First-principles data

Q: What does r2SCAN+rVV10 on rescaled PBEsol geometries give for the (30-31) surface of Co (P63/mmc) (unreconstructed, terrace ending in a close pair of planes, vicinal to (10-10), second lowest-energy edge termination in PBEsol, whose least coordinated atom is Co with 6 neighbours) (remark: not checked against measurements)?
A: The surface energy is 2.98 J/m².
As measured, Co (phase not stated) has a mean surface energy of 2.282 J/m² (high temperature, printed temperature unit doubtful).

Q: What does LDA on r2SCAN+rVV10 geometries give for an unsupported 8-cation-layer (101) slab cleaved from ferroelectric o-Hf0.5Zr0.5O2 (Pca21) (polarization along c, alternating Hf and Zr planes, 1×2 supercell, 1 O²⁻ moved from the negative to the positive surface per 74 Å² cell) (remark: not checked against measurements)?
A: The surface energy (mean of both faces) is 1.95 J/m², the energy relative to the bulk monoclinic (P21/c) phase is 602.0 meV per cation, the energy of the crystal that it was cut from relative to the bulk monoclinic (P21/c) phase is 43.3 meV per cation and the vacuum level at the polarization's positive face minus that at its negative face is 0.61 eV.

Task: estimate the r2SCAN+rVV10 result for a free-standing rutile (P42/mnm) GeO2(110) slab with 4 cation layers (2×1 surface cell, 36 Å², top and bottom faces each with 1 substitutions of 2 Cl for one O) (remark: not checked against measurements).
Answer: surface energy (mean of both faces, relative to the crystal and free HCl and H2O at 0 K) 0.83 J/m², energy relative to the bulk rutile (P42/mnm) phase and free HCl and H2O at 0 K 231.9 meV per cation, energy change from the bare film (per O replaced by 2 Cl, taking up HCl and giving off H2O, negative if favorable) -1.325 eV, magnitude of the difference between its faces' vacuum levels 0.00 eV and change in ionisation energy from the bare film (from the bulk band edge, mean of both faces) -0.10 eV

Task: estimate the LDA on r2SCAN+rVV10 geometries result for a freestanding HfO2 membrane with (210) faces and 8 cation layers, derived from the antipolar orthorhombic Pbca polymorph (planes indexed using lattice constants 10.0, 5.2, 5.0 Å, after adsorption of 6 H2O on each face of the 73 Å² cell) (remark: the same calculation in r2SCAN+rVV10 missed its lab check).
Answer: surface energy (mean of both faces, relative to the crystal and free H2O at 0 K) -0.72 J/m² and energy change from the bare film (per H2O taken up, negative if favorable) -1.955 eV

Q: What does r2SCAN+rVV10 on rescaled PBEsol geometries give for the (11 9 -1) facet of Rh (rhodium) (Fm-3m, no. 225) (non-reconstructed, misoriented from the (110) plane) (remark: not checked against measurements; run without spin, though a magnetic state lies lower)?
A: The surface energy is 3.08 J/m².

Q: What does PBEsol give for the (100) surface of Pt (Fm-3m) (unreconstructed) (remark: not checked against measurements)?
A: The surface energy is 2.24 J/m².
In experiments on Pt (Fm-3m), the mean surface energy is 2.28 J/m² (solid at melting point).

Task: estimate the one-shot HSE06 on r2SCAN+rVV10 orbitals and geometries result for a freestanding ZrO2 membrane with (010) faces and 6 cation layers, derived from the antipolar orthorhombic Pbca polymorph (indices in the a, b, c = 10.1, 5.3, 5.1 Å setting, adsorbate-free) (remark: not checked against measurements; it may have no barrier to the lower form; only metastable).
Answer: surface energy (mean of both faces) 1.54 J/m² and energy relative to the bulk monoclinic (P21/c) phase 465.9 meV per cation

Task: estimate the PBEsol on r2SCAN+rVV10 geometries result for a free-standing (100) film of 6 cation layers cut from α-PbO2-type (Pbcn) TiO2 (indexed on a 4.5 × 5.5 × 4.9 Å cell, with 3 H2O taken up on each face per 27 Å² cell) (remark: the same calculation in r2SCAN+rVV10 missed its lab check).
Answer: surface energy (mean of both faces, relative to the crystal and free H2O at 0 K) -0.49 J/m² and energy change from the bare film (per H2O taken up, negative if favorable) -1.001 eV